DFT results

Calculations on ordered In0.8Ga0.2N (space group I4/m) (+1.6% uniaxial strain along [100], other dimensions held) with HSE06 yield a mean distance to the nearest neighbour of 2.225 Å, a shortest distance from N to its first shell of neighbours of 2.162 Å and a longest distance from N to its first shell of neighbours of 2.444 Å. Calculations on Zr3Rh (space group Pm-3n) (on the lattice of Nb3Rh) with PBEsol yield a mean distance to the nearest neighbour of 2.627 Å and a mean distance from the Zr site to its 14 nearest neighbours of 2.966 Å.